Within BLYP, the (101) surface of Y5AgIn4 [P4/mmm] (10.5 Å film) (remark: doubtful: it includes the strain energy of another functional's geometry) is found to have a surface energy of 0.94 J/m².

the InAu2Sb(100) surface [Pmmn] (8.7 Å thin film) was studied in MACE-MPA-0 (machine-learned potential), where its surface energy equals 0.52 J/m².

The (001) surface of Ta2AlO6 [P42/mnm] (17.9 Å film) was studied in vdW-DF2 (remark: doubtful: it includes the strain energy of another functional's geometry), where its surface energy equals 1.46 J/m².

the BaRuP(100) surface [P4/nmm] (8.1 Å thin film) was studied in DFT-PBEsol, where its surface energy equals 1.07 J/m².

Within PET-OMAD-S (machine-learned potential), the Au2Pd3Sn2(001) surface [C2/m] (6.5 Å thin film) is found to have a surface energy of 1.01 J/m².

The (11-20) surface of eta-Ti3N2 [R-3m] (6.0 Å film) was studied in DFT-PBEsol, where its surface energy equals 2.90 J/m².

The (100) surface of Cu8In [I4/mmm] (7.8 Å film) was studied in PET-MAD-S 1.6 (machine-learned potential), where its surface energy equals 1.63 J/m².

The (101) surface of Rh4Pt [I4/m] (9.7 Å film) was studied in DFT (r2SCAN), where its surface energy equals 2.54 J/m².

the CrGe2(001) surface [Pnma] (4.1 Å thin film) was studied in PET-OMat-S (machine-learned potential), where its surface energy equals 1.48 J/m².

The (10-10) surface of MgYAl [P63/mmc] (13.1 Å film) was studied in PET-OMAD-S (machine-learned potential), where its surface energy equals 1.33 J/m².

Within r²SCAN+rVV10, the Mg4ZnGa(110) surface [P4/mmm] (11.5 Å thin film) is found to have a surface energy of 0.87 J/m².

the GaAl2B2As5(11-20) surface [R3m] (7.5 Å thin film) was studied in r²SCAN+D4, where its surface energy equals 0.73 J/m².